1. Si(001)-(2×1) slab with the remaining surface sites passivated by hydrogen, band of the Si-Cl stretch of Cl bonded to Si (mixed with the motion of the slab's own bonds; one mode per cell) at the reacting site before the step Cl* + H* → HCl(g) (with one atom from each of two neighbouring top atoms that aren't dimerised (SiH-Cl and SiH-H); each site atom also has an outer H), 2.4 nm² cell: rev-vdW-DF2 (remark: not checked against measurements) infrared intensity per cell for polarization perpendicular to the surface 23 km/mol
2. a-SiO2 (4.1 OH/nm²), band of the torsion of OH bonded to Si (the lower in wavenumber of 2 such; 2 modes per cell) at the reacting site after the step O-SiHCl2* + H2O → O-SiHCl(OH)* + HCl (earlier: SiHCl3 binds at O-H and loses Cl as HCl), 1.5 nm² cell: PBEsol (remark: not checked against measurements; one small patch, and a learned potential made the glass; the product may have lower forms; less sure, as it couples to atoms that were held; rough, from few k-points) integrated IR absorption intensity per cell, summed over both in-plane polarisations 100 km/mol